## Mg2HgCdS4 (I-42m), temperature: 300 K
r²SCAN results
cutoff frequency for 50% of the phonon heat transport: 59 cm-1
cutoff frequency for 90% of the phonon heat transport: 148 cm-1

## NaCl-type MnTe, temperature: 300 K
r2SCAN+rVV10 results
cutoff frequency for 50% of the phonon heat transport: 49 cm-1
cutoff frequency for 90% of the phonon heat transport: 98 cm-1